compound	symmetry	system	method	remark	highest Γ-point phonon frequency [cm⁻¹]
YNiC2	Amm2, orthorhombic	-	HSE06	without LO-TO splitting	1403
BaPdAlIn	R3m	on the lattice of BaPdZnIn	PBEsol	without LO-TO splitting	272
ordered Mg0.25Cd0.25Zn0.5Se	P-42m, tetragonal	-	PBEsol	without LO-TO splitting	296
Ba3OS2	P-3m1, trigonal	uniaxial strain ε = +2.4% along [1-100]	MACE-MPA-0 (machine-learned potential)	without LO-TO splitting	297